Calculated properties

rigid-ion Morse (force field) run on tetragonal barium strontium tin oxide BaSr2Sn3O9 [P4/mmm, no. 123], +1.5% equibiaxial strain in (001) finished: energy relative to the unstrained structure = 5.687 meV/atom, mean in-plane stress σ∥ (positive = tensile) = 4.312 GPa
PBE+D3(BJ) run on hexagonal SeTeW [P-6m2, no. 187] finished: average volume per atom = 22.0 Å^3/atom